Ag2RhCoTe8 [C2/m]
functional: r²SCAN+rVV10
average DOS within approximately ±0.4 eV of the Fermi level: 0.381 states/eV per atom
mixing enthalpy with respect to P2/m RhAgTe4 and P2/m CoAgTe4: -0.948 meV atom⁻¹

AgCuTi [P63/mmc]
functional: r2SCAN
average DOS within approximately ±0.4 eV of the Fermi level: 0.712 states/eV per atom
maximum zone-centre phonon frequency ω_max of the modelled cell: 219.6 cm⁻¹
mixing enthalpy with respect to P6/mmm TiCu2 and P6/mmm TiAg2: 34.03 meV atom⁻¹

BaGeS2 [Pm]
functional: r2SCAN
lowest Γ-point phonon frequency excluding acoustic modes (imaginary reported as negative): 87.65 cm⁻¹

GaIr2Hf [I4/mmm], -0.8% biaxial strain in the (001) plane
functional: r2SCAN
remark: without LO-TO splitting
highest optical phonon frequency at Γ: 202 cm⁻¹

RhCu2Ga [P4/mmm]
functional: PBEsol
lowest Γ-point phonon frequency excluding acoustic modes (imaginary reported as negative): 144.2 cm⁻¹
phonon-limited basal-plane resistivity at 300 K: 8.650 μΩ-cm
ρph(300 K) along c: 17.95 μΩ-cm
λ: 0.213
electron mean free path (EMFP) at 300 K: 15.98 nm

InAuPdHf [Imm2]
functional: PET-OMAD-S (machine-learned potential)
maximum zone-centre phonon frequency ω_max of the modelled cell: 156.0 cm⁻¹

Ti5Ge [Cmmm]
functional: HSE06
average DOS within approximately ±0.2 eV of the Fermi level: 0.531 states/eV per atom

Cd3MgS4 [P-43m], -2.4% biaxial strain in the (001) plane, other dimensions held
functional: PBEsol
remark: without LO-TO splitting
highest optical phonon frequency at Γ: 365 cm⁻¹

GeC7 [P-43m]
functional: r2SCAN
maximum zone-centre phonon frequency ω_max of the modelled cell: 1234 cm⁻¹
enthalpy of mixing ΔH_mix with respect to pure Fd-3m germanium and Fd-3m carbon: 703.3 meV atom⁻¹

CuAgZr [I4mm]
functional: PBEsol
direction-averaged ρλ: 22.85 10⁻¹⁶ Ω m²
in-plane ρ0 × λ (⊥ c): 17.53 10⁻¹⁶ Ω m²
ρ × λ parallel to the c axis: 58.25 10⁻¹⁶ Ω m²
VRH Poisson's ratio: 0.410

Y2TeSe [R3m], +0.75% uniaxial strain along [11-20]
functional: BEEF-vdW
average DOS within approximately ±0.2 eV of the Fermi level: 0.214 states/eV per atom
strain energy: 0.322 meV atom⁻¹
uniaxial tensile stress (negative in compression): 0.552 GPa

Pd2Ta [Immm], -2.25% uniaxial strain along [001], other dimensions held
functional: HISS
average DOS within approximately ±0.2 eV of the Fermi level: 0.414 states/eV per atom
Fermi-surface average of vF: 5.855 10⁵ m/s
strain energy: 9.842 meV atom⁻¹
uniaxial tensile stress (negative in compression): -9.315 GPa